Simulation summary

When the N-N pair (N$_{O}$–N$_{O}$) in monoclinic HfO$_{2}$ (O sites: CN = 3 to Hf, d$_{avg}$ = 2.08 Å, and CN = 3 to Hf, d$_{avg}$ = 2.08 Å, M = 1 μB (q = +1), 0 μB (q = 0)) is calculated with HISS (remark: it has rearranged away from the named sites; one charge is never the lowest (negative U); such values missed their lab check), the emission width at 0 K (electron capture at charge +1) is 0.44 eV.

When the Au-C pair (Au$_{Si}$–C$_{i}$) in Si (spin-polarized, total moment 2 μB at charge state +1 and 1 μB at charge state 0) is calculated with HSE06 (remark: the same atoms are lower as another defect; the spin is unsure; such values missed their lab check), the emission width at 0 K (electron capture at charge +1) is 0.12 eV.

When Ca on Ga's site next to P on N's site in wurtzite GaN in P63mc (net spin 0 μB at charge +3 and 1 μB at charge +2, in a metastable form at charge +3) is calculated with HSE06 (remark: it has rearranged away from the named sites; one charge is never the lowest (negative U); the same atoms are lower as another defect; such values missed their lab check), the emission width at 0 K (electron capture at charge +3) is 0.39 eV.

When Si on C's site next to interstitial H in 4H-SiC in P63mc (on the hexagonal site of C, net spin 1 μB at charge 0 and 0 μB at charge -1, in a metastable form at charge -1) is calculated with HISS (remark: one charge is never the lowest (negative U); such values missed their lab check), the emission width at 0 K (electron capture at charge 0) is 0.52 eV and the emission width at 0 K (hole capture at charge -1) is 0.53 eV.

We ran HISS on Sb on Hf's site in HfZrO4 in Pc (net spin 1 μB at charge -2 and 0 μB at charge -3, in a metastable form at charge -3) (remark: one charge is never the lowest (negative U); the same atoms are lower as another defect; the host also self-traps holes; such values missed their lab check) and found that its emission width at 0 K (hole capture at charge -3) is 0.44 eV.

When an Al dopant on an Y site (Al$_{Y}$) in cubic O$_{3}$Y$_{2}$ in Ia$\bar{3}$, no. 206 (Y site, CN = 6 (O), d$_{avg}$ = 2.28 Å, M = 0 μB (q = 0), 1 μB (q = -1)) is calculated with DD-r²SCAN (remark: the host also self-traps holes; such values missed their lab check), the emission width at 0 K (hole capture at charge -1) is 0.57 eV.

When a Pd dopant on an Al site (Pd$_{Al}$) in AlN (spin-polarized, total moment 2 μB at charge state -1 and 1 μB at charge state -2) is calculated with HSE06 (remark: such values missed their lab check), the emission width at 0 K (electron capture at charge -1) is 0.47 eV and the emission width at 0 K (hole capture at charge -2) is 0.48 eV.